Crystal, Symmetry, Functional, Average distance from Cr to its 12 nearest neighbors [Å], Average distance from W to its 12 nearest neighbors [Å]
monoclinic intermetallic ScCrW4, Cm, DFT-r2SCAN, 2.820, 2.858